Compound & Space group & Case & experiment & Method & Ionization potential [eV] \\
\hline
rock-salt barium selenide(0 0 1) surface & Fm-3m, #225 & 10.0 Å film & BaSe (cubic, Fm-3m): ionisation energy = 4.7 eV (298 K, photoelectric threshold) & DFT-r2SCAN & 4.4 \\